{"compound": "N_3≡Zn configuration, Zn substituting for the dangling-bond Ga, near the interface of SiO₂ on the polar Al₀.₂₅Ga₀.₇₅N faces", "system": "in the Al₀.₂₅Ga₀.₇₅N layer, 0.6 Å from its metal-polar (0001) boundary with SiO₂ (interface 1)", "method": "HISS", "remark": "one site in one model; a hybrid's energy for a metal is a doubtful reference; not checked against measurements", "passivation reaction energy (negative if exothermic) exchanging atoms with hcp Zn and α-Ga (Fermi level at mid-gap of Al0.25Ga0.75N) [eV]": 0.48}